an adlayer of C2H5 on Al/Ru-terminated RuAl(110), 1.01 nm² cell / rev-vdW-DF2 (remark: not checked against measurements) / mean formation energy per adsorbate at 7.9 per nm², against CH₄(g) and H₂(g) 1.38 eV / mean formation energy per adsorbate at 8.9 per nm², against CH₄(g) and H₂(g) 1.64 eV
adsorbate-free α-Al₂O₃(1-102), recoil ejection of O from the surface, O atom 0.92 Å below the topmost atom, with 4 O-Al bonds to the surface, recoil along the outward surface normal, 1.22 nm² cell, 0 K / r2SCAN molecular dynamics (remark: not checked against measurements; from the kinematics of one elastic head-on hit from behind, so not a sputtering threshold) / minimum incident He ion energy to reach the recoil threshold 20.8 eV / minimum incident Ne ion energy to reach the recoil threshold 13.5 eV / minimum incident Ar ion energy to reach the recoil threshold 16.3 eV / minimum incident Kr ion energy to reach the recoil threshold 24.7 eV / minimum incident Xe ion energy to reach the recoil threshold 34.4 eV / lowest primary electron energy able to impart the threshold recoil 89.2 keV
bare Ge(100), with buckled dimers (p(2×2)), surface Ge atom (bonded to 3 Ge, and to C of the adsorbate; 0.6 Å below the adsorbate-free surface's top heavy atom) beside intact adsorbed pyrrole, coverage 0.78 per nm² / r2SCAN ΔSCF on r2SCAN+rVV10 geometries (remark: a 3p hole stands in for the 3d one) / Ge 3d5/2 core-level binding energy (CLBE, from the surface's pre-adsorption vacuum level, aligned to one measured peak) 34.07 eV / ΔBE(Ge 3d5/2) vs. the substrate peak 0.27 eV / initial-state component of the Ge 3d5/2 binding energy shift with respect to the substrate line 0.23 eV / Ge 3d5/2 final-state shift vs. the substrate line 0.04 eV
gaseous ZrCl3(SMe), name: trichloro(methanethiolato)zirconium / G0W0@ωB97X-D3(BJ)//ωB97X-D3(BJ) (remark: not checked against measurements) / electron binding energy of occupied level 1, numbered downward from the highest with degenerate levels taken together 10.0 eV / electron binding energy of occupied level 2, numbered downward from the highest with degenerate levels taken together 10.9 eV / electron binding energy of occupied level 3, numbered downward from the highest with degenerate levels taken together 11.8 eV / electron binding energy of occupied level 4, numbered downward from the highest with degenerate levels taken together 12.1 eV / electron binding energy of occupied level 5, numbered downward from the highest with degenerate levels taken together 12.6 eV / electron binding energy of occupied level 6, numbered downward from the highest with degenerate levels taken together 13.2 eV
wurtzite ZnO, Cu_Zn-Mg_Zn complex, charge +1, spin 1, about C1 symmetry, nucleus: Cu with 4 O at 1.89 to 1.90 Å, part of the defect and with the most spin / DD-PBE0 on HSE06 geometries (remark: transition-metal guests' couplings missed their lab check; the orbital term is left out, and may be large) / axial hyperfine parameter b of copper-63 (A∥ = a_iso + 2b) 42.0 MHz
reaction Ru(PhEt)(chd)* → Ru(cyclo[C(CH2CH2)CHCHCHCHCH])(chd)* + H* on Ru(10-15) precovered with 5.9 CO per nm², 1.69 nm² cell, PhEt: ethylbenzene, chd: 1,3-cyclohexadiene / optB88-vdW//rev-vdW-DF2 (remark: the same calculation in rev-vdW-DF2 missed its lab check on clean surfaces' barriers; a bond is so stretched that an adsorbate may be little more than its pieces; an adsorbate's ring lies on the surface, and has nearly left its metal) / transition-state energy relative to the adsorbed reactant 0.95 eV
a regular Si-O bond near the interface of amorphous SiO2 on β-Ga2O3(-201), 1.7 Å into the amorphous SiO2 from interface 1, total charge 0, reaction: Si-O + a free H atom → Si• + H-O / HISS (remark: one path at one site in one model; the bonds that change differ from those named; an end point may not be fully relaxed; the path dips below its start; the reactants have a lower arrangement; not checked against measurements) / E_init relative to the isolated neutral site and a free H atom 0.37 eV
missing nitrogen atom near the interface of Al₀.₅Ga₀.₅N coherently grown on GaN(0001), 1.6 Å into the GaN from interface 1, the Ga face, (0001), of GaN against Al0.5Ga0.5N, at a site bonded to 4 Ga, Fermi level at the VBM of GaN, against N2 molecules / HSE06 (remark: one site in one model; not checked against measurements) / formation energy, charge state +3 0.19 eV / formation energy, charge state +2 0.67 eV / formation energy, charge state +1 1.08 eV / formation energy, charge state 0 4.18 eV / formation energy, charge state -1 7.35 eV